compound & system & functional & remark & result \\
\hline
the reaction SiCl* → Cl* + Si* on Si-terminated HfSi(210) (axes b < c < a) & - & harmonic transition-state theory on RPBE//rev-vdW-DF2 & - & log10(k_f/s⁻¹) at 200 °C 10.9; log10(k_f/s⁻¹) at 300 °C 11.3; log10(k_f/s⁻¹) at 400 °C 11.5; 300 °C reverse rate constant per site at unit coverages, log10(k/s⁻¹) 5.9 \\
bare TiN(100) surface & reaction [C6H5N]H* + MoCp2H2 → [C6H5N]MoH(C5H5)2* + H2 (MoCp2H2 = bis(cyclopentadienyl)dihydridomolybdenum) at a full inhibitor layer of aniline (bound by aniline → C6H6N* + ½ H2; 4.5 per nm²), less one molecule per cell,, 1.78 nm² cell & r2SCAN+rVV10 & a spectator ligand has slipped on or left its metal; an unconfirmed saddle & net Bader charge of the reacting N atom at the TS -1.29 e; net Bader charge of the reacting Mo atom at the TS 1.44 e \\
amorphous In-Ga-O with In:Ga = 1:2 & O atom (bonded to 1 In and 2 Ga; 2.56 Å from the defect) at an O vacancy (charge +2; the missing O was bonded to 1 In and 2 Ga; nearest metals Ga at 1.8 Å, Ga at 2.2 Å, In at 2.7 Å, Ga at 3.5 Å and Ga at 3.5 Å) & DFT (r2SCAN) & not checked against measurements; a learned potential made the glass; includes a lasting rearrangement of the glass; without the cell's charged background, about 0.2 eV higher per unit of positive charge; with the core hole its sign may differ & ΔE_B(O 1s, initial state) with respect to the pristine-film O average 0.15 eV; initial-state oxygen 1s core-electron binding energy minus that of the same atom without the defect -0.17 eV \\
bixbyite-type In2O3(111) with 10.1 HBr per nm² adsorbed on the clean surface & removal of one surface atom as InBr3(g), 1.78 nm² cell & RPBE//r2SCAN+rVV10 & not checked against measurements; a rebuilt layer, which a real surface needn't reach; an upper bound & removal energy of the most easily removed site found, with surface species providing any ligands -0.06 eV \\
antipolar orthorhombic (Pbca) ZrO2 with Gd on 18.8% of the cation sites and compensating vacancies on 4.69% of the O sites & stress-free, one quasi-random Zr26Gd6O61 cell & r2SCAN+rVV10 & the antipolar phase is strongly distorted; a more distorted form of the stress-free antipolar phase is lower & effective coordination number of Gd 6.9; average bond length l_av of Gd 2.334 Å; effective coordination number of Zr 6.6; average bond length l_av of Zr 2.144 Å; effective coordination number of O 3.4; average bond length l_av of O 2.167 Å \\
peroxide O-O bond arising from self-trapping of holes (net charge +2) in amorphous In-Ga-Zn-O with [In]:[Ga]:[Zn] = 10:1:1 & on atoms within a few Å of an O site at the top of the valence band, originally bonded to Zn at 1.91 Å, In at 2.09 Å, In at 2.11 Å & DFT (r2SCAN) & a learned potential made the glass; not checked against measurements, and a related check on crystals missed; one site in one model; the holes would rather be in the valence band & (2+/0) transition level below the conduction band 1.03 eV; (2+/0) transition level above the valence band -0.04 eV \\
a-InGaZnO4 cooled at a rate of 3 × 10¹² K/s & O atom (bonded to 2 In and 1 Zn; 3.36 Å from the defect) at an O vacancy holding one H (charge +1; as H on metal; the missing O was bonded to 1 In, 1 Ga and 2 Zn; nearest metals Zn at 1.8 Å, In at 2.2 Å, Zn at 2.3 Å, Zn at 3.0 Å and Ga at 3.1 Å) & DFT (r2SCAN) & not checked against measurements; a learned potential made the glass; without the cell's charged background, about 0.2 eV higher per unit of positive charge; with the core hole its sign may differ & ΔE_B(O 1s, initial state) with respect to the pristine-film O average -0.53 eV; initial-state oxygen 1s core-electron binding energy minus that of the same atom without the defect -0.11 eV \\
bare a-HfO2 & reaction [C2H6N]* + MoCl5 → Cl* + [C2H6N]MoCl4* at a full inhibitor layer of (dimethylamino)trimethylsilane (bound by SiMe3(NMe2) → SiC3H9* + C2H6N*; 0.8 per nm²), 1.19 nm² cell & rev-vdW-DF2//r2SCAN+rVV10 & not checked against measurements; one patch of a glass that a learned potential made & adsorbed-product state energy with respect to the isolated reactants -2.89 eV; net reaction energy with reactants and products at infinite separation -1.11 eV \\